Calculated properties

ordered Zn0.25Cd0.75S (space group P-43m)
functional: Stillinger-Weber (force field)
mean atomic volume: 23.5 Å3/atom